DFT results

r²SCAN run on diamond cubic Si, H_i-O_i associate, charge -1, Cs symmetry, local vibrational mode: the 4th highest of 5, a bend or wag of H across its bond to Si finished: harmonic frequency shift on replacing the defect's hydrogen with deuterium = -216.7 cm⁻¹, harmonic frequency ratio r = ω(H)/ω(D) for deuterium substitution of the defect's hydrogen = 1.380
r²SCAN run on monoclinic HfO2, Si_Hf-N_i associate, charge +3, C1 symmetry, local vibrational mode: the 3rd highest of 4 (remark: its lab check passed, but had no case like this; may lie within the host's longitudinal optical band) finished: harmonic wavenumber shift Δν for ¹⁵N-for-¹⁴N substitution at the defect's nitrogen atom = -9.2 cm⁻¹, ²⁸Si→³⁰Si isotope shift of the harmonic frequency for the defect's Si atom = -1.0 cm⁻¹, Δω_harm (¹⁶O → ¹⁸O at an O site 1.38 Å from the defect N) = -11.0 cm⁻¹
r²SCAN run on alpha-GaN, Al_Ga-H_i associate, charge +1, Cs symmetry, local vibrational mode: the highest of 6, mainly a stretch of N-H finished: harmonic frequency shift on replacing the defect's hydrogen with deuterium = -967.2 cm⁻¹, harmonic frequency ratio r = ω(H)/ω(D) for deuterium substitution of the defect's hydrogen = 1.375, harmonic wavenumber shift Δν for ¹⁵N-for-¹⁴N substitution at one nitrogen atom 1.01 Å from the defect's hydrogen = -6.7 cm⁻¹
r²SCAN run on 4H-SiC, C_Si-P_Si associate, 4H polytype, charge +1, C1 symmetry, local vibrational mode: the 4th highest of 7, mostly of atoms other than the defect's C and P, in a phonon gap (remark: its lab check passed, but had no case like this) finished: Δω_harm (¹²C→¹³C at defect C) = -2.0 cm⁻¹